Calculated properties

At the r2SCAN level, O6 Ru1 Sr2 Zr1 in Fm3̄m shows a density of 5.877 g cm⁻³, a mean NN distance of 2.155 Å, a length of lattice vector a of 8.061 Å and a mean bond length between the Ru site and its 6 nearest neighbours of 1.970 Å.

At the r2SCAN level, Ca1 Rh3 Si2 in P6/mmm shows a density of 6.975 g cm⁻³, a mean NN distance of 2.542 Å, a length of lattice vector a of 5.580 Å, a cell length c of 3.575 Å and a mean bond length between the Si site and its 6 nearest neighbours of 2.406 Å.

At the r2SCAN level, Sc5SbBi4 in I4/m shows a density of 7.313 g cm⁻³, a mean NN distance of 2.974 Å, a length of lattice vector a of 9.470 Å, a cell length c of 5.988 Å and a mean bond length between the Sc site and its 6 nearest neighbours of 2.995 Å.

At the PBEsol level, Fe1 Ga1 Mn1 Mo1 in F4̄3m shows a density of 9.439 g cm⁻³, a mean NN distance of 2.509 Å, a length of lattice vector a of 5.794 Å and a mean bond length between the Ga site and its 8 nearest neighbours of 2.509 Å.

According to r2SCAN, Al1 Ga1 Nb2 in F222 has a density of 7.042 g cm⁻³ and a mean NN distance of 2.537 Å.

At the r2SCAN level, CoGa2O6 in Pnnm shows a density of 5.337 g cm⁻³, a mean NN distance of 1.851 Å, a length of lattice vector a of 4.495 Å, a b lattice parameter of 4.946 Å, a cell length c of 8.240 Å and a mean bond length between the Co site and its 6 nearest neighbours of 1.833 Å.

At the PBEsol level, Rb2Li2ZrS4 in P1 shows a density of 2.865 g cm⁻³, a mean NN distance of 2.560 Å, a length of lattice vector a of 7.314 Å, a b lattice parameter of 8.274 Å and a cell length c of 8.463 Å.

At the r2SCAN level, Ga2PAs in P4/mmm shows a density of 5.720 g cm⁻³, a mean NN distance of 2.596 Å, a length of lattice vector a of 3.704 Å, a cell length c of 5.192 Å and a mean bond length between the Ga site and its 6 nearest neighbours of 2.611 Å.